Simulation summary

CaCu5Ga7 in Imm2, no. 44
functional: r²SCAN
ε1 at 633 nm: -15
imaginary part of the dielectric constant at a wavelength of 633 nm: 33

L10 PtZn
functional: r²SCAN
ε1 at 633 nm: -5.7
imaginary part of the dielectric constant at a wavelength of 633 nm: 15

La4Ag3In in R-3m, no. 166
functional: r²SCAN
ε1 at 633 nm: -2.1
imaginary part of the dielectric constant at a wavelength of 633 nm: 16

Sc2HfZn2 in Cmcm, no. 63
functional: r²SCAN
ε1 at 633 nm: 2.8
imaginary part of the dielectric constant at a wavelength of 633 nm: 20

zirconium tritelluride in P2_1/m, no. 11
functional: r²SCAN+rVV10
ε1 at 633 nm: 4.3
imaginary part of the dielectric constant at a wavelength of 633 nm: 8.3

AuTeSe in P2/c, no. 13
functional: r²SCAN+rVV10
ε1 at 633 nm: -7.3
imaginary part of the dielectric constant at a wavelength of 633 nm: 30

PtAgBi in F-43m
functional: r²SCAN
ε1 at 633 nm: -3.3
imaginary part of the dielectric constant at a wavelength of 633 nm: 9.4

LaSc5Rh4 in P4/mmm, no. 123
functional: r²SCAN
ε1 at 633 nm: -4.5
imaginary part of the dielectric constant at a wavelength of 633 nm: 14

SmZn5 in P6/mmm, no. 191
functional: r²SCAN
ε1 at 633 nm: 5.5
imaginary part of the dielectric constant at a wavelength of 633 nm: 24

Mg3In2Sn in Cmmm, no. 65
functional: r²SCAN
ε1 at 633 nm: -15
imaginary part of the dielectric constant at a wavelength of 633 nm: 14

Sc3Ru2Ag in P4/mmm, no. 123
functional: r²SCAN
ε1 at 633 nm: -0.50
imaginary part of the dielectric constant at a wavelength of 633 nm: 13

Ti2Cr3Si in R-3m
functional: r²SCAN
ε1 at 633 nm: -2.5
imaginary part of the dielectric constant at a wavelength of 633 nm: 29